According to r2SCAN shifted to the HSE06 gap, K2NaZnB5O10 (space group C2/c) has a long-wavelength refractive index of 1.53, an optical permittivity ε_opt of 2.33, an index of refraction n for 589 nm light of 1.54, a long-wavelength birefringence of 0.019, a birefringence at a wavelength of 589 nm of 0.020 and an Abbe's number of 71.